DFT results

With DD-PBE0 on HSE06 geometries, we obtain for N on O's site next to a vacancy of Al in θ-Al2O3 (C2/m) (charge -1, spin 1/2, on the Al site with 4 O at a mean 1.77 Å and the O site with 3 Al at a mean 1.79 Å, about C1 symmetry, nucleus: Al with 5 O at 1.82 to 1.97 Å and 1 N at 2.02 Å, part of the defect, 2.02 Å from the atom with the most spin) (remark: this charge is never the stable one; the sign means little, as η is near 1) a ²⁷Al quadrupolar coupling constant of -5.58 MHz.